According to PBE, InBN2 (R3m) (at 2 GPa) has a softest optical mode frequency at q = 0 (negative if unstable) of 130.6 cm^-1. According to PBE+D3(BJ), titanium disulfide (P-3m1) (+2.4% biaxial strain in the (0001) plane, other dimensions held) has a softest optical mode frequency at q = 0 (negative if unstable) of 136.2 cm^-1. According to PBEsol, ScInN2 (R-3m) (-2.4% biaxial strain in the (0001) plane) has a softest optical mode frequency at q = 0 (negative if unstable) of 140.5 cm^-1. According to MACE-MPA-0 (machine-learned potential), fluorite-type PtAl2 (Fm-3m) (+2% biaxial strain in the (001) plane) has a softest optical mode frequency at q = 0 (negative if unstable) of 211.7 cm^-1. At the MACE-MPA-0 (machine-learned potential) level, sodium bifluoride (R-3m) (-3.6% uniaxial strain along [0001], other dimensions held) shows a softest optical mode frequency at q = 0 (negative if unstable) of 159.5 cm^-1. At the PBE level, InGa2Al3P6 (P31m) shows a softest optical mode frequency at q = 0 (negative if unstable) of 83.82 cm^-1, a ⟨ε∞⟩ of 9.301 and a n∞ (orientational average) of 3.050. According to r²SCAN, Sn2SSe (P4/mmm) (+1.6% uniaxial strain along [100], other dimensions held) has a softest optical mode frequency at q = 0 (negative if unstable) of -123.2 cm^-1. At the MACE-MPA-0 (machine-learned potential) level, BiGaO3 (C2/m) shows a softest optical mode frequency at q = 0 (negative if unstable) of 39.75 cm^-1. According to SevenNet-l3i5 (machine-learned potential), Ru2WVO8 (Cmmm) has a softest optical mode frequency at q = 0 (negative if unstable) of 87.56 cm^-1. According to PBE, NiAs-type manganese selenide (+1% biaxial strain in the (0001) plane) has a softest optical mode frequency at q = 0 (negative if unstable) of 78.02 cm^-1. At the PBEsol level, Au4NF (P-43m) (at 10 GPa) shows a softest optical mode frequency at q = 0 (negative if unstable) of 16.50 cm^-1. According to CHGNet 0.3.0 (machine-learned potential), CsCl-type ruthenium aluminide (+3% biaxial strain in the (001) plane) has a softest optical mode frequency at q = 0 (negative if unstable) of 150.8 cm^-1. According to r²SCAN, ZnHgSe2 (P-4m2) has a softest optical mode frequency at q = 0 (negative if unstable) of 30.97 cm^-1. According to SevenNet-l3i5 (machine-learned potential), KLaHf2O6 (P4/mmm) has a softest optical mode frequency at q = 0 (negative if unstable) of -79.08 cm^-1. According to MACE-MPA-0 (machine-learned potential), In4P2AsSb (P-4m2) has a softest optical mode frequency at q = 0 (negative if unstable) of 46.23 cm^-1. According to PBEsol, ZrSnC2 (P-4m2) has a softest optical mode frequency at q = 0 (negative if unstable) of 134.4 cm^-1. According to PBEsol, InGa2P3 (I-4m2) (-2.4% uniaxial strain along [100]) has a softest optical mode frequency at q = 0 (negative if unstable) of 70.18 cm^-1. According to SevenNet-l3i5 (machine-learned potential), Ta2Mo3C5 (P-6m2) has a softest optical mode frequency at q = 0 (negative if unstable) of 70.66 cm^-1. At the PET-OMAD-S (machine-learned potential) level, TaVC2 (P-6m2) shows a softest optical mode frequency at q = 0 (negative if unstable) of 180.7 cm^-1. According to PBEsol, β-tin has a softest optical mode frequency at q = 0 (negative if unstable) of 45.10 cm^-1. At the PET-OMat-S (machine-learned potential) level, HfTaVN3 (P3m1) shows a softest optical mode frequency at q = 0 (negative if unstable) of 95.31 cm^-1. At the r²SCAN level, Hg4SSe2Te (P3m1) shows a softest optical mode frequency at q = 0 (negative if unstable) of 15.23 cm^-1. According to PBEsol, MgZnO2 (R-3m) (-1.5% biaxial strain in the (0001) plane) has a softest optical mode frequency at q = 0 (negative if unstable) of 170.6 cm^-1 and a ⟨ε∞⟩ of 3.981. At the PBE level, YScInN3 (P3m1) (+1.2% shear strain between [11-20] and [0001]) shows a softest optical mode frequency at q = 0 (negative if unstable) of 95.74 cm^-1.